Simulation summary

Task: estimate the GFN1-xTB (tight binding) result for ordered GaP$_{0.5}$As$_{0.5}$ in P3m1 ((10-10) biaxial strain, ε = -3%) (remark: without LO-TO splitting).
Answer: top optical phonon 332 cm⁻¹

Q: What does DFT-PBEsol give for cubic double perovskite barium magnesium tungstate ((001) biaxial strain, ε = -1.6%) (remark: without LO-TO splitting)?
A: The top optical phonon is 827 cm⁻¹.
In experiments on unstrained Ba2MgWO6 (ordered perovskite, Fm-3m), the highest zone-centre phonon is 817 cm⁻¹ (nu1 mode of WO6 octahedron, Raman).

Task: estimate the DFT-PBEsol result for Ba$_2$SnTiO$_6$ in P4/mmm (same cell size and shape as Pb$_2$SnTiO$_6$) (remark: without LO-TO splitting).
Answer: top optical phonon 752 cm⁻¹

Q: What does MACE-MPA-0 (machine-learned potential) give for ZnCdSn2O6 in R3 (remark: without LO-TO splitting)?
A: The top optical phonon is 585 cm⁻¹.